- amorphous InGaZnO4 of low density (5.53 g/cm³), Ga atom (bonded to 4 O; 3.80 Å from the defect) at an O vacancy (charge +2; the missing O was bonded to 1 In, 2 Ga and 1 Zn; nearest metals Ga at 2.1 Å, Ga at 2.2 Å, In at 2.5 Å, Zn at 2.8 Å and Ga at 3.7 Å): r2SCAN (remark: such values missed their lab check; a learned potential made the glass) nuclear quadrupole coupling constant C_Q of ⁷¹Ga -20.5 MHz, quadrupolar asymmetry parameter η_Q 0.87